According to PET-OMAD-S (machine-learned potential), Y4PdAuPb2 (space group Pm, no. 6) (1 + 1 superlattice) has a polycrystalline shear modulus in the Voigt-Reuss-Hill approximation of 29.65 GPa, a Hill Young's modulus EH of 77.84 GPa, a highest phonon frequency at q = 0 for the cell used in the calculation of 161.4 1/cm, a Poisson's ratio (Voigt–Reuss–Hill average) of 0.313, a polycrystalline P-wave velocity of 3.511 km/s and a S-wave velocity of the polycrystalline material of 1.833 km/s. At the DFT-r2SCAN level, MnCu4ZnInGa (space group P4mm) (2 + 2 superlattice) shows a net magnetization of 0.48 μB per atom.